Simulation summary

| formula | space group | case | method | remark | result |
|---|---|---|---|---|---|
| monoclinic GePdS3 | C2/m | Ge self-interstitial, at the defect's most favorable μ limit | r2SCAN+rVV10 with HSE06 band edges | further charges may be stable | defect formation energy E^f for a mid-gap Fermi level 1.62 eV |
| tetragonal Ag2BaO4 | I41/a | p-type carriers | HSE06 + spin-orbit coupling | The holes are so heavy that they may hop rather than move in bands, which the calculation assumes | thermopower S with 1e+18 carriers/cm³ at 900 K 899 μV K⁻¹; thermopower S with 1e+19 carriers/cm³ at 900 K 700 μV K⁻¹; thermopower S with 1e+20 carriers/cm³ at 900 K 502 μV K⁻¹; thermopower S with 1e+21 carriers/cm³ at 900 K 304 μV K⁻¹ |
| trigonal LaO6PdSb | P312 | Sb vacancy | r2SCAN with HSE06 band edges | - | unpaired-electron count n_unp at a net charge of +3 2 |
| monoclinic AuBr4Ir | C2/c | gold-197 Mössbauer spectra | r2SCAN+rVV10 | - | QS(Au) -3.89 mm/s; principal component of the electric field gradient at the gold site -36.7 ×10²¹ V/m²; gold electric field gradient (EFG) asymmetry parameter 0.04 |